Simulation summary

Task: estimate the ωB97M-V/SMD//B3LYP-D4 with no outer waters result for [Ni(C7H4O3)(H2O)4](aq) (octahedral, triplet, ligand bound by 1 carboxyl O and 1 phenolic O; ligand, in any protonation state: salicylate).
Answer: Wiberg bond order from Ni to the ligand's phenolic O 0.24, ligand carboxyl O–Ni Wiberg bond order 0.22 and WBI(Ni–OH₂) 0.14